Computed values

MACE-MPA-0 (machine-learned potential) gives In5BP5Sb (Pmm2, No. 25) a lowest zone-center optical phonon frequency (negative if imaginary) of -111.3 1/cm.

MACE-MPA-0 (machine-learned potential) predicts that ScTe4 (P4/mcc, No. 124) has a lowest zone-center optical phonon frequency (negative if imaginary) of 47.93 1/cm.

MACE-MPA-0 (machine-learned potential) predicts that CaSrSiO4 (Cmcm, No. 63) has a lowest zone-center optical phonon frequency (negative if imaginary) of 136.4 1/cm.

HSE06+D3(BJ) predicts that C7H5IO2 (P2_1, No. 4) (at 4.5 GPa) has a lowest zone-center optical phonon frequency (negative if imaginary) of 42.90 1/cm.

PET-OMat-S (machine-learned potential) gives Cr2VWN4 (P3m1) a lowest zone-center optical phonon frequency (negative if imaginary) of 88.36 1/cm.

rev-vdW-DF2 gives As2STe2 (R-3m, No. 166) a lowest zone-center optical phonon frequency (negative if imaginary) of 49.54 1/cm.

HSE06+D3(BJ) predicts that C3H5AuClN (P2_1/m, No. 11) (at 2 GPa) has a lowest zone-center optical phonon frequency (negative if imaginary) of 37.14 1/cm.

PET-OMAD-S (machine-learned potential) gives ScIn2Al2As5 (R3m) a lowest zone-center optical phonon frequency (negative if imaginary) of 11.61 1/cm.

PBEsol gives LiAl2NbO6 (R3) a lowest zone-center optical phonon frequency (negative if imaginary) of 227.7 1/cm, an average electronic part of the relative permittivity of 4.207, a long-wavelength refractive index n∞ averaged over polarisation directions of 2.051 and a linear birefringence (e-ray index minus o-ray index) of -0.100.

HSE06 predicts that LiRh7 (Fm-3m, No. 225) has a lowest zone-center optical phonon frequency (negative if imaginary) of 124.5 1/cm.

PET-MAD-S 1.6 (machine-learned potential) gives PbSr5Se6 (P-31m, No. 162) a lowest zone-center optical phonon frequency (negative if imaginary) of 43.80 1/cm.

Stillinger-Weber (force field) gives Hg4Cd2SeTe5 (Cm) a lowest zone-center optical phonon frequency (negative if imaginary) of 38.93 1/cm.

LDA predicts that Cd2Os2LaC (P4/mmm, No. 123) has a lowest zone-center optical phonon frequency (negative if imaginary) of 55.78 1/cm.

rVV10 predicts that C10H16N4O4 (P2_1/c, No. 14) (at 3 GPa) has a lowest zone-center optical phonon frequency (negative if imaginary) of 18.61 1/cm.

PET-OMAD-S (machine-learned potential) predicts that Mo4V3 (R-3, No. 148) has a lowest zone-center optical phonon frequency (negative if imaginary) of 161.6 1/cm.

PBEsol predicts that CuBaSi2 (Cmcm, No. 63) has a lowest zone-center optical phonon frequency (negative if imaginary) of 49.23 1/cm.

CHGNet 0.3.0 (machine-learned potential) predicts that M-carbon (C) has a lowest zone-center optical phonon frequency (negative if imaginary) of 414.3 1/cm.

MACE-MPA-0 (machine-learned potential) gives SnIrCoMg (F-43m, No. 216) a lowest zone-center optical phonon frequency (negative if imaginary) of 151.6 1/cm.

SevenNet-l3i5 (machine-learned potential) predicts that K2NaGeOF5 (I4mm) has a lowest zone-center optical phonon frequency (negative if imaginary) of 20.24 1/cm.

PBEsol gives AlRh4Nb (F-43m, No. 216) a lowest zone-center optical phonon frequency (negative if imaginary) of -133.9 1/cm.

MACE-MPA-0 (machine-learned potential) gives Ba2CdWO6 (Fm-3m) (on the lattice of Ba2MnWO6) a lowest zone-center optical phonon frequency (negative if imaginary) of -112.8 1/cm.

PET-OMat-S (machine-learned potential) predicts that NbTaVN3 (P3m1, No. 156) has a lowest zone-center optical phonon frequency (negative if imaginary) of 99.86 1/cm.

SevenNet-0 (machine-learned potential) gives LiLu2OsO6 (P21/c) a lowest zone-center optical phonon frequency (negative if imaginary) of 47.97 1/cm.

SevenNet-l3i5 (machine-learned potential) gives AgV6Se8 (R-3, No. 148) a lowest zone-center optical phonon frequency (negative if imaginary) of -31.98 1/cm.

SOGGA predicts that Mn2CoMg (F-43m) (remark: not the ground state) has a lowest zone-center optical phonon frequency (negative if imaginary) of 143.0 1/cm.

PET-OMAD-S+D3(BJ) (machine-learned potential) gives HfSeS4 (P2/m) a lowest zone-center optical phonon frequency (negative if imaginary) of 44.72 1/cm.

PBEsol predicts that Mo3HfN2 (P4mm, No. 99) has a lowest zone-center optical phonon frequency (negative if imaginary) of 116.2 1/cm.

AM05 predicts that NaKPH (P3m1, No. 156) has a lowest zone-center optical phonon frequency (negative if imaginary) of 72.72 1/cm.

MACE-MPA-0 (machine-learned potential) predicts that Ni2MgB2 (I4/mmm, No. 139) has a lowest zone-center optical phonon frequency (negative if imaginary) of 178.4 1/cm.

SevenNet-0 (machine-learned potential) gives Co2RuMgC (P4/mmm, No. 123) a lowest zone-center optical phonon frequency (negative if imaginary) of 78.34 1/cm.

PET-MAD-S 1.6 (machine-learned potential) gives Mg4HgSSe4 (R3m, No. 160) a lowest zone-center optical phonon frequency (negative if imaginary) of 24.72 1/cm.

PBEsol+U gives AlZnNSe (R3m, No. 160) a lowest zone-center optical phonon frequency (negative if imaginary) of 102.1 1/cm.